{"compound": "RuAl", "space_group": "Pm-3m", "system": "randomly placed Zr atoms on Al sites, 11.8 per 100 lattice sites, or 24% of the Al sites, atoms at rest, averaged over directions", "method": "PBEsol + Kubo-Greenwood", "residual resistivity [μΩ cm]": 47.8, "residual resistivity per defect concentration [μΩ cm per % of sites]": 4.1}